DFT results

1. ferroelectric o-phase (Pca21) Hf0.5Zr0.5O2 (001) layer between two grounded O-terminated IrO2 (100) contacts, 8 cation planes thick, ordered alloy, rutile IrO2 strained to fit the film, abrupt single-domain model, polarization counted from cubic fluorite: TASK on r2SCAN+rVV10 geometries (remark: not checked against measurements; the film became distorted at an interface) electric field in the film perpendicular to the interfaces (positive in the polarisation direction) -10.7 MV/cm
2. wurtzite Al0.67Sc0.33N(0001) capacitor with short-circuited Al(111) electrodes, 16 cation planes thick, ordered alloy with zigzag chains of the rarer cation, fcc Al strained to fit the film, abrupt single-domain model: LDA on r2SCAN+rVV10 geometries (remark: not checked against measurements; an electrode reconstructed) electric field in the film perpendicular to the interfaces (positive in the polarisation direction) 0.4 MV/cm
3. Al(001)/P4mm-PbZr0.5Ti0.5O3(001)/Al(001) junction in short circuit, 17 cation planes thick, ending in (Zr,Ti)O2, ordered alloy, fcc Al strained to fit the film, abrupt single-domain model: RPBE on r2SCAN+rVV10 geometries (remark: not checked against measurements; carriers spilled into the film in r2SCAN+rVV10, so barriers and fields reflect a pinned band edge, not the interface) electric field in the film perpendicular to the interfaces (positive in the polarisation direction) 2.2 MV/cm
4. polar Pca2_1 Hf0.5Zr0.5O2(111) slab between the (0001) faces of two ruthenium electrodes shorted together, 6 cation planes thick, ordered alloy, hcp Ru strained to fit the film, abrupt single-domain model, polarization counted from cubic fluorite, with 1/2 F added for each outermost cation at its top interface, polarized toward the top interface: RPBE on r2SCAN+rVV10 geometries (remark: not checked against measurements) electric field in the film perpendicular to the interfaces (positive in the polarisation direction) 1.6 MV/cm
5. shorted parallel-plate capacitor made of (0001)-oriented WZ Al0.67Sc0.33N and (001)-oriented, aluminum-terminated RuAl electrodes, 8 cation planes thick, ordered alloy with zigzag chains of the rarer cation, CsCl-type RuAl strained to fit the film, abrupt single-domain model: RPBE on r2SCAN+rVV10 geometries (remark: not checked against measurements; the electrode is strained by up to 5.5%) electric field in the film perpendicular to the interfaces (positive in the polarisation direction) 0.3 MV/cm
6. a shorted capacitor of polar (Pca21) ZrO2 (001) between Ti-ended TiN(111) electrodes, 6 cation planes thick, rock-salt TiN strained to fit the film, abrupt single-domain model, polarization counted from cubic fluorite: LDA on r2SCAN+rVV10 geometries (remark: not checked against measurements; the film is so thin that its interfaces distort its middle; a band edge may be pinned at the Fermi level) electric field in the film perpendicular to the interfaces (positive in the polarisation direction) -1.8 MV/cm
7. wurtzite GaN(0001) capacitor with short-circuited Pd(111) electrodes, 8 cation planes thick, fcc Pd strained to fit the film, abrupt single-domain model: self-consistent HSE06 on r2SCAN+rVV10 geometries (remark: not checked against measurements; a hybrid is unreliable in the metal) electric field in the film perpendicular to the interfaces (positive in the polarisation direction) -1.2 MV/cm
8. Pt(001)/P4mm-PbTiO3(001)/Pt(001) junction in short circuit, 25 cation planes thick, ending in PbO, fcc Pt strained to fit the film, abrupt single-domain model: r2SCAN+rVV10 (remark: not checked against measurements) electric field in the film perpendicular to the interfaces (positive in the polarisation direction) -0.7 MV/cm
9. a shorted capacitor of polar (Pca21) Hf0.5Zr0.5O2 (001) between Ti-ended TiN(111) electrodes, 8 cation planes thick, ordered alloy, rock-salt TiN strained to fit the film, abrupt single-domain model, polarization counted from cubic fluorite, with 1 O removed for each outermost cation at its top interface, polarized away from the top interface: PBEsol on r2SCAN+rVV10 geometries (remark: not checked against measurements; the film became distorted at an interface) electric field in the film perpendicular to the interfaces (positive in the polarisation direction) -2.7 MV/cm
10. (001)-oriented SrMoO3/P4mm-PbTiO3/SrMoO3 heterostructure with MoO2-terminated electrodes under short-circuit boundary conditions, 17 cation planes thick, ending in PbO, cubic perovskite SrMoO3 strained to fit the film, abrupt single-domain model: r2SCAN+rVV10 (remark: not checked against measurements; sensitive to the k-mesh; carriers spilled into the film in r2SCAN+rVV10, so barriers and fields reflect a pinned band edge, not the interface) electric field in the film perpendicular to the interfaces (positive in the polarisation direction) -2.8 MV/cm
11. Al(001)/P4mm-BaTiO3(001)/Al(001) junction in short circuit, 16 cation planes thick, ending in TiO2 below and BaO above, fcc Al strained to fit the film, abrupt single-domain model, polarized toward the top interface, polarity named as it started: r2SCAN+rVV10 (remark: not checked against measurements; the film lost most of its polarization as it relaxed; an electrode reconstructed; carriers spilled into the film in r2SCAN+rVV10, so barriers and fields reflect a pinned band edge, not the interface; rough, as the potential in the film isn't linear) electric field in the film perpendicular to the interfaces (positive in the polarisation direction) -1.3 MV/cm
12. ferroelectric o-phase (Pca21) ZrO2 (001) layer between two grounded Ta-terminated TaN (111) contacts, 8 cation planes thick, rock-salt TaN strained to fit the film, abrupt single-domain model, polarization counted from cubic fluorite: PBEsol on r2SCAN+rVV10 geometries (remark: not checked against measurements; an electrode reconstructed) electric field in the film perpendicular to the interfaces (positive in the polarisation direction) 2.9 MV/cm
13. (001)-oriented SrRuO3/P4mm-PbTiO3/SrRuO3 heterostructure with SrO-terminated electrodes under short-circuit boundary conditions, 17 cation planes thick, ending in TiO2, cubic perovskite SrRuO3 strained to fit the film, abrupt single-domain model, with Sn in place of all the outermost cations at its top interface, polarized toward the top interface: RPBE on r2SCAN+rVV10 geometries (remark: not checked against measurements; sensitive to spin; a band edge is near the Fermi level in r2SCAN+rVV10, so carriers may spill into the film) electric field in the film perpendicular to the interfaces (positive in the polarisation direction) -3.7 MV/cm
14. polar Pca2_1 ZrO2(001) slab between the (110) faces of two niobium electrodes shorted together, 8 cation planes thick, bcc Nb strained to fit the film, abrupt single-domain model, polarization counted from cubic fluorite: PBEsol on r2SCAN+rVV10 geometries (remark: not checked against measurements) electric field in the film perpendicular to the interfaces (positive in the polarisation direction) -1.4 MV/cm
15. Ag(001)/P4mm-PbTiO3(001)/Ag(001) junction in short circuit, 17 cation planes thick, ending in PbO, fcc Ag strained to fit the film, abrupt single-domain model: RPBE on r2SCAN+rVV10 geometries (remark: not checked against measurements; the electrode is strained by up to 5.0%; sensitive to the k-mesh; a band edge is near the Fermi level in r2SCAN+rVV10, so carriers may spill into the film) electric field in the film perpendicular to the interfaces (positive in the polarisation direction) -4.2 MV/cm
16. a shorted capacitor of wurtzite Al0.67Sc0.33N (0001) between Pt(111) electrodes, 8 cation planes thick, ordered alloy with zigzag chains of the rarer cation, fcc Pt strained to fit the film, abrupt single-domain model, with 2/3 N added for each outermost cation at its top interface, polarized away from the top interface: RPBE on r2SCAN+rVV10 geometries (remark: not checked against measurements; an electrode reconstructed) electric field in the film perpendicular to the interfaces (positive in the polarisation direction) -1.1 MV/cm